DFT results

an added boron atom in amorphous Ta2N (in one cell, at the highest saddle of the easiest endless path, with nearby atoms N 2.13, Ta 2.15, Ta 2.19, Ta 2.26, Ta 2.31, Ta 2.63 Å away, without zero-point energy) was studied in r²SCAN (remark: not checked against measurements; a site's energy may be too low, if the glass itself settled; a most stable site has a host atom moved to another place, and a lower one may have been missed; for H in metallic glasses such barriers are mostly above the measured ones; a learned potential made the glass), where its diffusion activation energy E_D equals 3.87 eV.